Simulation summary

compound & space group & system & functional & remark & result \\
\hline
β-Si3N4(0001) with 6.0 NH2 and 6.0 NH per nm² & - & reaction N-H* + AlMe3 → N-AlMe2* + CH4 (first ligand exchange), 1.50 nm² cell & transition-state theory on RPBE//r2SCAN+rVV10 & r2SCAN+rVV10 missed its lab check on barriers & log10 of the reaction rate per free site in s⁻¹ from the gas at 1 Torr and 200 °C -7.6; log10 of the reaction rate per free site in s⁻¹ from the gas at 1 Torr and 300 °C -6.4; log10 of the reaction rate per free site in s⁻¹ from the gas at 1 Torr and 400 °C -5.6; log10 of the surface reaction rate constant in s⁻¹, starting from the adsorbed state, at 100 °C -1.4; log10 of the surface reaction rate constant in s⁻¹, starting from the adsorbed state, at 200 °C 1.6; log10 of the surface reaction rate constant in s⁻¹, starting from the adsorbed state, at 300 °C 3.5 \\
a-SiO$_2$ with an OH site density of 4.1 sites/nm² & - & reaction O-H* + Si3H8 → O-SiH2(SiH3)* + SiH4, cell footprint 1.45 nm², gas pressure set to 10 Pa & transition-state theory on rev-vdW-DF2//r2SCAN+rVV10 & this method missed its lab check on sticking probabilities; one patch of a glass that a learned potential made; the slab has a lower form; with estimated vibrations & base-10 logarithm of the per-site net rate in s⁻¹ at 150 °C, assuming no competing reactions -15.2; base-10 logarithm of the per-site net rate in s⁻¹ at 250 °C, assuming no competing reactions -12.5; base-10 logarithm of the per-site net rate in s⁻¹ at 350 °C, assuming no competing reactions -10.7; base-10 logarithm of the per-site net rate in s⁻¹ at 450 °C, assuming no competing reactions -9.4 \\
otherwise H-terminated 4H-SiC(0001) & - & reaction NH2* → NH* + H* (decomposition of an adsorbed fragment; the group's H moves to a surface Si atom that is two bonds from its site) at two neighbouring top atoms (Si-NH2 and bare Si), slab model with a 0.98 nm² lateral cell & transition-state theory on ωB97M-V//r2SCAN+rVV10 with a CCSD(T) cluster correction & r2SCAN+rVV10 missed its lab check on barriers & log₁₀ of the first-order rate constant for barrier crossing at 1100 °C, in s⁻¹ 6.0; log₁₀ of the first-order rate constant for barrier crossing at 1350 °C, in s⁻¹ 7.0; log₁₀ of the first-order rate constant for barrier crossing at 1600 °C, in s⁻¹ 7.8 \\
Si & - & Cr$_\text{i}$-B$_\text{Si}$ associate, charge 0, spin 5/2, about C3v symmetry, nucleus: B with 4 Si at 2.07 to 2.17 Å and 1 Cr at 2.25 Å, part of the defect, 2.25 Å from the atom with the most spin & r2SCAN on HSE06 geometries & - & ¹¹B quadrupolar coupling constant C$_Q$ -0.67 MHz; ∫(ρ↑ − ρ↓) dV over the atom's Voronoi cell 0.077 electrons \\
In–O bond-breaking reaction between the In silicate model cluster [In(OH)$_3$-OSi(OH)$_3$]⁻ and OH⁻ in aqueous medium & - & extra explicit H2O: 3, etchant: 1 mol/L, reaction type: hydrolysis & ωB97M-V/SMD//B3LYP-D4 & this method missed its lab check; the change with temperature is unreliable; continuum solvation is poor at so high a charge; the metal has fewer neighbors than in many solids, so may react far more easily than its film; the metal may hold too few waters; ωB97M-V's barriers on metals are below measured ones; forms with a further bridge, which can be much lower, were left out & ΔG‡ at 80 °C (maximum rise in G from the reactants or any prior minimum) 34.7 kJ mol⁻¹; lg(k/s⁻¹) per bond from Eyring theory at 80 °C and c(etchant) = 1 mol/L 7.7 \\
a-InGaZnO$_4$ (cooling rate 3 K/ps) & - & O atom (bonded to 3 In and 1 Ga; 2.72 Å from the defect) at an O vacancy holding one H (charge -1; as H on metal; the missing O was bonded to 1 In, 1 Ga and 2 Zn; nearest metals Ga at 1.2 Å, Ga at 1.7 Å, Ga at 2.8 Å, Zn at 3.0 Å and In at 3.3 Å) & DFT-r2SCAN & such values missed their lab check; a learned potential made the glass; it may ionize in a larger cell; metals trap two of the electrons, and in HSE06 such forms are almost never as stable as charge +1; the sign means little, as η is near 1 & C_Q(¹⁷O) 1.90 MHz; electric field gradient asymmetry parameter 0.98 \\
Cu & Fm$\bar{3}$m, #225 & sulfur hopping between interstitial positions & PBEsol + harmonic transition-state theory on rescaled r2SCAN geometries and vibrations & not checked against measurements; the small cell strains the saddle, raising its energy; most of the impurity would be trapped at vacancies, so a measured diffusivity would be lower & log10 of the diffusion coefficient in m²/s at 100 °C -14.7; log10 of the diffusion coefficient in m²/s at 400 °C -10.8; log10 of the diffusion coefficient in m²/s at 800 °C -9.1; activation energy for diffusion from the Arrhenius slope at 400 °C 0.63 eV; log₁₀ of the diffusivity prefactor in m²/s at 400 °C -6.1 \\
bare Ru(0001) surface & - & reaction HfCp(OMe)3 → Hf(C5H5)(OMe)2* + OMe* (HfCp(OMe)3 = (cyclopentadienyl)trimethoxohafnium) at a full inhibitor layer of acetic acid (bound by AcOH → C2H3O2* + ½ H2; 7.6 per nm²), cell footprint 1.57 nm², gas pressure set to 10 Pa & transition-state theory on optB88-vdW//r2SCAN+rVV10 & not checked against measurements; from a constrained structure, not a true saddle; the final products' energy is unknown; the inhibitors move aside, over an unknown barrier; with estimated vibrations & base-10 logarithm of the per-site net rate in s⁻¹ at 150 °C, assuming no competing reactions -49.7; base-10 logarithm of the per-site net rate in s⁻¹ at 250 °C, assuming no competing reactions -41.3; base-10 logarithm of the per-site net rate in s⁻¹ at 350 °C, assuming no competing reactions -35.5 \\
Ta(110) substrate with a pseudomorphic Al coating & - & - & RPBE & the same calculation in r2SCAN+rVV10 missed its lab check on wetting & film growth energy per atom for ML 1 with unstrained bulk metal as the reference (negative sign = wetting) -0.71 eV; incremental formation energy per atom of layer 2 vs. unstrained bulk metal -0.11 eV; incremental formation energy per atom of layer 3 vs. unstrained bulk metal 0.05 eV; Δγ for the first monolayer, bulk-metal reference -1.44 J m⁻²; adsorption energy per atom of the first monolayer, free-atom reference (positive = exothermic) 3.87 eV; first-monolayer subsurface energy relative to the surface overlayer, per atom (negative if burial is favoured) 0.62 eV \\
Mo & Im$\bar{3}$m, #229 & P$_\text{i}$ center & DFT-r2SCAN & - & point-defect relaxation volume from a 216-site supercell calculation 20.1 Å^3; separation between the defect atom and its nearest Mo neighbour 2.16 angstrom; Bader charge on the P point-defect atom -1.07 e \\
a-HfO$_2$ with an OH site density of 6.7 sites/nm² & - & inhibitor layer of pyridine (bound by pyridine → pyridine*), 1.19 nm² of surface per supercell & HSE06-D3(BJ)//r2SCAN+rVV10 & r2SCAN+rVV10 missed its lab check on layers' densities and losses; one patch of a glass that a learned potential made; this layer may not form & differential reaction energy per molecule between coverages of 0 and 0.8 nm⁻² -1.48 eV \\
CaAg$_2$ & Imma, #74 & r2SCAN-relaxed structure, a < b < c & DFT-r2SCAN & - & ρλ along the a axis at constant λ 12.1 ×10⁻¹⁶ Ω m²; b-axis ρ₀λ figure of merit in the constant-mean-free-path approximation 19.3 ×10⁻¹⁶ Ω m²; ρ₀λ product along c (constant mean free path approximation) 15.9 ×10⁻¹⁶ Ω m²; resistivity scaling figure of merit ρλ (constant-λ approximation, from orientation-averaged σ) 15.2 ×10⁻¹⁶ Ω m² \\
substrate-free Hf$_{0.5}$Zr$_{0.5}$O$_2$ film 5 cation layers thick, cut parallel to the (101) plane of the tetragonal P42/nmc crystal & - & indices defined for lattice constants 3.6, 3.6, 5.2 Å, hafnium and zirconium occupying alternate planes, double-sided adsorption with 5 H$_2$O per side in a 45 Å² cell & r2SCAN+rVV10 & not checked against measurements; some molecules are loosely bound and turn easily; sensitive to the arrangement of H & avg. Bader charge of 1-fold cation-coordinated H$_2$O on the slab face with higher E$_{vac}$ -0.02 e \\
cubic In$_2$O$_3$ & - & N$_\text{O}$ center, charge 0, spin 1/2, about C1 symmetry, nucleus: O with 4 In at 2.15 to 2.25 Å, 2.89 Å from the atom with the most spin & PBEsol on HSE06 geometries & - & isotropic ¹⁷O hyperfine constant A$_{iso}$ -3.33 MHz; ¹⁷O anisotropic HFCC A$_{aniso}$ (A∥ = A$_{iso}$ + 2A_aniso) -7.40 MHz; oxygen-17 quadrupole coupling constant (QCC) 2.29 MHz; ∫(ρ↑ − ρ↓) dV over the atom's Voronoi cell 0.043 electrons \\
gaseous InH2(OSiMe3) & - & name: dihydrido(trimethylsiloxo)indium & B2GP-PLYP-D3(BJ)//ωB97X-D3(BJ) & not checked against measurements & vertical ionization energy 9.80 eV; adiabatic ionization energy 8.61 eV; vertical electron affinity 0.19 eV; adiabatic electron affinity E$_{ea}$ 0.83 eV; vertical detachment energy of the anion 1.82 eV \\
the gas-phase dissociative electron attachment e⁻ + Ti(vinyl)4 → Ti(vinyl)3⁻ (rearranged) + C2H3 & - & - & ωB97M-V//ωB97X-D3(BJ) & not checked against measurements; a ground state's spin is unsure & thermodynamic threshold (T = 0 K) 1.90 eV \\
wurtzite AlN & P63mc & Y on Al's site next to a vacancy of Al, net spin 1 μB at charge -2 and 0 μB at charge -3, in a metastable form at charge -2 & DFT-r2SCAN & such energies were too low in their lab check & vertical transition energy for radiative electron capture, initial charge state -2 1.95 eV; E$_{opt}$ (vertical), electron photoionization to the conduction band from charge -3 3.28 eV; vertical optical emission energy, defect to valence band, charge -3 before capture 1.63 eV; vertical photoionization energy for hole emission from charge state -2 2.96 eV \\
*IrF$_2$ → *IrF + *F on the Al/Ir-terminated IrAl(110) facet & - & - & rev-vdW-DF2 & this method puts whole depositions too far uphill & reaction energy with each species adsorbed separately -0.47 eV \\
Ba$_7$Al$_4$Ge$_9$ & Fmm2, #42 & r²SCAN meta-GGA geometry, axes labelled b, a, c from longest to shortest & HSE06 + Boltzmann transport with a constant mean free path & not checked against measurements & Δρ$_⊥$/ρ$_0$ (orbital, averaged over three axes, Bλ = 100 T·nm) 3.8 %; Δρ$_⊥$/ρ$_0$ (orbital, averaged over three axes, Bλ = 1000 T·nm) 110 %; longitudinal orbital MR ratio [ρ(B) − ρ(0)]/ρ(0) at Bℓ = 100 T nm, three-axis mean 1.4 %; longitudinal orbital MR ratio [ρ(B) − ρ(0)]/ρ(0) at Bℓ = 1000 T nm, three-axis mean 21 % \\
the aqueous cleavage of the Si-N bond of Si(NH2)2(OH)-NHSiH3 (a cluster model of silicon nitride) by water (helped by acetic acid) & - & 3 further explicit waters, etchant at 1 mol/L, associative path & PBE0-D3(BJ)/SMD//B3LYP-D4 & this method missed its lab check; the change with temperature is unreliable; probably overstates the barrier, as another protonated group would leave first; ωB97M-V's Si-N barriers are far below those from measured etch rates & lg(k/s⁻¹) per bond from Eyring theory at 80 °C and c(etchant) = 1 mol/L 6.1 \\
OH-covered Cu$_2$O(100) (5.6 bridging OH per nm²), a model for native Cu oxide & - & reaction Hf(NMe2)4 → Hf(NMe2)3* + NMe2* (Hf(NMe2)4 = tetrakis(dimethylamido)hafnium) at a full inhibitor layer of butylphosphonic acid (bound by BuPO3H2 + OH* → PC4H10O3* + H2O; 5.6 per nm²), 1.43 nm² of surface per supercell & r2SCAN+rVV10 & not checked against measurements; a surface atom is drawn up, over an unknown barrier; an inhibitor lifts off the surface, over an unknown barrier; from a constrained structure, not a true saddle; includes a rearrangement of the surface; its electronic state is in doubt & E$_{TS}$ − E(separated reactants) 6.03 eV; activation barrier from the adsorbed state 6.59 eV \\
gas-phase electron-impact dissociative ionization RuO$_2$ + e⁻ → O⁺ + RuO + 2e⁻ & - & - & r2SCAN-D4//ωB97X-D3(BJ) & not checked against measurements & thermodynamic threshold (T = 0 K) 18.85 eV \\